{"formula": "free-standing (110) slab of monoclinic (P21/c) Hf0.5Zr0.5O2 with 8 cation layers", "case": "Hf and Zr in alternate planes, with 1 HCl taken up on each face per 38 Å² cell", "xc": "r2SCAN+rVV10", "remark": "the same calculation in HSE06 missed its lab check; sensitive to the arrangement of H; the k-mesh can miss a band edge", "bulk-referenced IP of the surface with the higher vacuum energy [eV]": 8.21, "bulk-referenced ionization potential on the side with the lower vacuum level [eV]": 8.09}
{"formula": "a free-standing (011) film of 5 cation layers cut from polar orthorhombic (Pmn21) HfO2", "case": "indexed on a 3.4 × 5.1 × 3.8 Å cell, at -3% biaxial strain, bare, faces named by its polarization as cut", "xc": "one-shot HSE06 on r2SCAN+rVV10 orbitals and geometries", "remark": "not checked against measurements; the film left that phase as it relaxed, and what it became depends on the search; the k-mesh can miss a band edge", "ionization energy at the positive polar face [eV]": 7.99, "ionisation potential at the negatively polarised face [eV]": 7.99, "χ (P⁺ surface) [eV]": 2.25, "E_ea (negatively polarised face) [eV]": 2.25, "computed energy band gap (counting any surface states) [eV]": 5.74}
{"formula": "freestanding Hf0.5Zr0.5O2 membrane with (001) faces and 6 cation layers, derived from the antipolar orthorhombic Pbca polymorph", "case": "indexed on a 10.0 × 5.2 × 5.1 Å cell, Hf and Zr in alternate planes, bare, doped with 2 La for Hf and 1 O vacancy per 53 Å² cell, dopants in the second cation layer", "xc": "one-shot HSE06 on r2SCAN+rVV10 orbitals and geometries", "remark": "not checked against measurements; the k-mesh can miss a band edge", "ionization energy (IE) on the side nearer the dopant atoms [eV]": 8.65, "far-side ionization potential (IP) [eV]": 7.36, "EA (surface nearest the dopants) [eV]": 4.00, "far-side electron affinity [eV]": 2.72, "computed energy band gap (counting any surface states) [eV]": 4.64}
{"formula": "unsupported (11-20) film of hexagonal (P-3m1) La2O3, 12 cation layers thick", "case": "indexed on a 3.9 × 3.9 × 6.1 Å cell, bare", "xc": "one-shot HSE06 on r2SCAN+rVV10 orbitals and geometries", "remark": "this method missed its lab check; the k-mesh can miss a band edge", "ionization energy from the bulk VBM averaged over both surfaces [eV]": 5.07}